{"compound": "orthorhombic Mo₂CuRuNi₂Ga₂", "space_group": "C222", "method": "PET-OMat-S (machine-learned potential)", "average volume per atom [A^3/atom]": 13.5}
{"compound": "LaY2LuO6", "space_group": "P3m1", "system": "-1.5% biaxial strain in the (0001) plane, other dimensions held", "method": "HSE06 hybrid DFT", "computed bandgap [eV]": 5.54}